DFT results

bare W(110), inhibitor layer of 1,3-dimethylimidazol-2-ylidene (bound by IMe → C5H7N2* + ½ H2), 1.48 nm² cell by r2SCAN+rVV10 (remark: this method missed its lab check on layers' densities and losses; the full layer is bonded otherwise than a lone molecule) -> full-layer coverage, until sites run out or further molecules gain over 2.0 eV less than the first 3.4 molecules per nm²
underdense amorphous InGaZnO4 of density 5.53 g/cm³, O atom (of a hydroxyl; neighbours Zn at 1.93 Å (which has 4 O), Zn at 1.98 Å (5 O); H at 0.973 Å; 0.97 Å from the defect) at interstitial H (charge -1; as a hydroxyl; nearest metals Zn at 2.4 Å, Zn at 2.6 Å, In at 2.8 Å, Zn at 3.2 Å and In at 3.3 Å) by HSE06 on r2SCAN geometries (remark: such values missed their lab check; a learned potential made the glass; metals trap two of the electrons, and in HSE06 such forms are almost never as stable as charge +1) -> nuclear quadrupole coupling constant C_Q of ¹⁷O -6.29 MHz, quadrupole asymmetry parameter η 0.68
fluorosilicate glass (SiOF) with 7% F (modelled as Si36F8O68), reaction Si-F + HF → Si-F + HF of one molecule with one Si-F bond, at one 1.59 Å bond picked as typical, with the attacked Si bonded to 1 F and 3 O, and the leaving F to 1 Si by rev-vdW-DF2 on r2SCAN+rVV10 geometries (remark: barely checked against measurements; the glass is a bond-switching model; probably about 0.2 eV too low, to judge by coupled cluster on molecules) -> barrier height ΔE‡ relative to the infinitely separated molecule and glass 1.12 eV, activation energy Ea from the lowest-energy pre-reaction state at the bond 1.56 eV
cyclo[C(C(CH3)2)CH(O)CHC(CH2)CHCH]_ad → cyclo[C(C(CH2)(CH3))CH(O)CHC(CH2)CHCH]_ad + H_ad on the (0001) surface of Ru by harmonic transition-state theory on rev-vdW-DF2 (remark: this method missed its lab check on barriers) -> log10 of the rate constant of the forward reaction in s⁻¹ at 200 °C 13.0, log10 of the rate constant of the forward reaction in s⁻¹ at 300 °C 13.1, log10 of the rate constant of the forward reaction in s⁻¹ at 400 °C 13.1, log₁₀(k_−1/s⁻¹), reverse step, per site with θ = 1 for each reacting adsorbate, T = 300 °C 5.8
Mo(110), with half a layer of O in threefold hollows (2×1), O atom (bonded to Ru, and to 3 Mo of the surface; one of 3 alike) of intact adsorbed RuO4, coverage 0.89 per nm² by PBEsol ΔSCF on r2SCAN+rVV10 geometries (remark: its lab check passed, but had no case like this; partly dissociated, with a bond stretched by over 18%; at best metastable, as a reacted form is lower; a bond of the surface opens) -> BE(O 1s) relative to the Fermi edge with single-line experimental calibration 530.90 eV
H-terminated Si(110) (apart from the reaction site), band of the bend of SiH bonded to Ge and two Si (2 modes per cell) at the reacting site before the step Si2H6(g) → Si2H5* + H* (at two bonded surface atoms (bare Ge and bare Ge)), 1.3 nm² cell by PBEsol -> ω_harm (intensity-weighted mean) 583 1/cm
the gas-phase reaction HfCpCl3 + Si(OOH)(OSiH3)3 → Hf(OOSi(OSiH3)3)CpCl2 + HCl, second reactant: a molecular model of a hydroperoxide; surface modeled: silica by r2SCAN-D4//ωB97X-D3(BJ) (remark: not checked against measurements; the saddle lies below the separated products; another of the model's groups binds in the highest saddle, which may lie too low) -> ΔH‡ (298 K, singlet path, vs. separated reactants) -25.2 kJ mol⁻¹
Mo native oxide, modeled as a-MoO3 with 4.1 OH/nm², reaction OH* + BuPO3H2 → O2P(OH)Bu* + H2O (BuPO3H2 = butylphosphonic acid), 1.46 nm² cell by ωB97M-V//r2SCAN+rVV10 (remark: not checked against measurements; one patch of a glass that a learned potential made; the path is probably at a poor site) -> reaction energy before product desorption, relative to the separated reactants -1.44 eV, ΔEr for non-interacting reactants going to non-interacting products -0.30 eV, gaseous product desorption energy 1.14 eV
H-terminated Ge(110) (apart from the reaction site), band of the As-H stretch of AsH2 bonded to Ge (2 modes per cell) at the reacting site after the step AsH3(g) → AsH2* + H* (at two bonded surface atoms (bare Ge and bare Ge)), 1.4 nm² cell by rev-vdW-DF2 (remark: the product may have lower forms) -> ω_harm (intensity-weighted mean) 2107 1/cm
Ti(CH3CH(CH3)OH)N adsorbed on N/Ti-terminated TiN(100) by optB88-vdW//rev-vdW-DF2 (remark: the same calculation in rev-vdW-DF2 missed its lab check) -> formation energy referenced to solid Ti and gas-phase CH4, H2O, NH3 and H2 1.60 eV
a rearranged form of amorphous Al2O3 with F, after replacing 1.8 O per nm² by 2 F each, 1.11 nm² cell by HSE06//r2SCAN+rVV10 (remark: a rebuilt layer, which a real surface needn't reach; one patch of a glass that a learned potential made) -> change in the vacuum level from the unmodified surface, with potentials aligned deep in the slab 0.40 eV
Cu substituting for Ir at the Σ3 (111)[1-10] symmetric tilt grain boundary in CsCl-type IrAl, substituting on the most compressed Ir site, one solute atom per 0.62 nm² by r²SCAN (remark: not checked against measurements) -> energy change on moving the solute from a substitutional site in bulk IrAl to the segregation site 0.24 eV